Computed values

MoPt2Si2Ge, (010)-cut slab, thickness ≈ 9 Å, indices referred to the ordered cell, V substituted for the outermost Si by r2SCAN → mean density of states in a window of roughly ±0.2 eV centred on E_F 0.615 states/eV per atom
BaGa2Ge2 (I4/mmm) by WC → mean density of states in a window of roughly ±0.2 eV centred on E_F 0.372 states/eV per atom
bct Sn (I4/mmm) by PBEsol → mean density of states in a window of roughly ±0.2 eV centred on E_F 0.526 states/eV per atom, mean carrier speed at the Fermi energy 15.33 10⁵ m/s
(100)-oriented Ag2CuInS4 surface (I-4), thickness t = 14.0 Å by HSE06 → mean density of states in a window of roughly ±0.2 eV centred on E_F 0.395 states/eV per atom
BaAuGe (P-6m2) by r2SCAN → mean density of states in a window of roughly ±0.2 eV centred on E_F 0.785 states/eV per atom, mean carrier speed at the Fermi energy 3.837 10⁵ m/s
(10-11)-oriented PtAg surface (R-3m), thickness t = 9.6 Å by r2SCAN+rVV10 → mean density of states in a window of roughly ±0.2 eV centred on E_F 0.704 states/eV per atom
RuIrCu, (101)-cut slab, approximately 10 Å thick by v2-sregTM → mean density of states in a window of roughly ±0.2 eV centred on E_F 0.979 states/eV per atom
Ba5Mg (P4/mmm) by HISS → mean density of states in a window of roughly ±0.2 eV centred on E_F 1.268 states/eV per atom
(001)-oriented TiAu2Zn2 surface (Cmcm), thickness t = 6.5 Å by rev-vdW-DF2 → mean density of states in a window of roughly ±0.2 eV centred on E_F 0.666 states/eV per atom
(100)-oriented LaScP surface (I4/mmm), thickness t = 6.3 Å by r2SCAN → mean density of states in a window of roughly ±0.2 eV centred on E_F 1.068 states/eV per atom
TiNi5Cu2 (I4/mmm), (100) surface, 3.6 Å film by v2-sregTM → mean density of states in a window of roughly ±0.2 eV centred on E_F 1.065 states/eV per atom
La3IrNi2Zn3, (10-10)-cut slab, film thickness ~12 Å, plane indexed on the ordered lattice by v2-sregTM → mean density of states in a window of roughly ±0.2 eV centred on E_F 0.733 states/eV per atom
(001)-oriented CoSeS surface (P213), thickness t = 8.3 Å by v2-sregTM → mean density of states in a window of roughly ±0.2 eV centred on E_F 0.565 states/eV per atom
Mo2C (Pnnm), (001) surface, 10.5 Å film by HISS → mean density of states in a window of roughly ±0.2 eV centred on E_F 0.514 states/eV per atom
TiNbVSn (F-43m) by PBEsol → mean density of states in a window of roughly ±0.2 eV centred on E_F 0.513 states/eV per atom, mean carrier speed at the Fermi energy 2.300 10⁵ m/s, spin polarization around the Fermi energy -17.76 %, Hill-averaged shear modulus G_H 46.50 GPa, modulus of elasticity (Hill average) 126.5 GPa, C11 192.2 GPa
(11-20)-oriented Ti2PdN surface (P63/mmc), thickness t = 4.4 Å by HSE06 → mean density of states in a window of roughly ±0.2 eV centred on E_F 0.525 states/eV per atom
TaRh2Zn (I4/mmm), (100) surface, 10.2 Å film by PBEsol → mean density of states in a window of roughly ±0.2 eV centred on E_F 0.723 states/eV per atom
(001)-oriented Nb8Ir surface (Fmmm), thickness t = 13.7 Å by HSEsol → mean density of states in a window of roughly ±0.2 eV centred on E_F 0.739 states/eV per atom
CaMg5Pt6 (Cmmm), (010) surface, 6.4 Å film by r2SCAN (remark: doubtful) → mean density of states in a window of roughly ±0.2 eV centred on E_F 0.437 states/eV per atom
YAu4Zn3 (R-3m), (10-10) surface, 6.4 Å film by PBEsol → mean density of states in a window of roughly ±0.2 eV centred on E_F 0.404 states/eV per atom
(001)-oriented SrLaCo surface (Cmcm), thickness t = 5.9 Å by PBEsol → mean density of states in a window of roughly ±0.2 eV centred on E_F 1.205 states/eV per atom
(110)-oriented WPt4 surface (I4/m), thickness t = 4.4 Å by r2SCAN → mean density of states in a window of roughly ±0.2 eV centred on E_F 1.000 states/eV per atom
(001)-oriented Ca2W2N5 surface (C2/m), thickness t = 22.8 Å by optB88-vdW → mean density of states in a window of roughly ±0.2 eV centred on E_F 0.269 states/eV per atom
(110)-oriented Sn2MnTe4 surface (C2/m), thickness t = 11.7 Å by r2SCAN → mean density of states in a window of roughly ±0.2 eV centred on E_F 0.417 states/eV per atom, spin polarization around the Fermi energy 5.98 %, largest atomic spin magnetic moment 4.037 μ_B
Si2C (P2/m), (110) surface, 7.7 Å film by BLYP → mean density of states in a window of roughly ±0.2 eV centred on E_F 0.204 states/eV per atom
Mg3Ir2RhIn3 (P-62m) by LDA → mean density of states in a window of roughly ±0.2 eV centred on E_F 0.403 states/eV per atom
(110)-oriented Fe3AlSi2 surface (P4/mmm), thickness t = 5.8 Å by PBEsol → mean density of states in a window of roughly ±0.2 eV centred on E_F 1.000 states/eV per atom, spin polarization around the Fermi energy -43.89 %, largest atomic spin magnetic moment 0.855 μ_B
TiAuAl, (11-20) film, about 9 Å thick by HSE06 → mean density of states in a window of roughly ±0.2 eV centred on E_F 0.677 states/eV per atom
(0001)-oriented Co4Ni3 surface (P63/m), thickness t = 7.9 Å by r2SCAN → mean density of states in a window of roughly ±0.2 eV centred on E_F 0.955 states/eV per atom, spin polarization around the Fermi energy -72.33 %, largest atomic spin magnetic moment 2.034 μ_B
MoIrAl (Imma) by PBEsol → mean density of states in a window of roughly ±0.2 eV centred on E_F 0.702 states/eV per atom
TiPt2 (Immm) by r2SCAN → mean density of states in a window of roughly ±0.2 eV centred on E_F 0.579 states/eV per atom, mean carrier speed at the Fermi energy 4.473 10⁵ m/s
LaPd5Ag2 (I4/mmm), (100) surface, 10.4 Å film by AM05 (remark: doubtful) → mean density of states in a window of roughly ±0.2 eV centred on E_F 0.321 states/eV per atom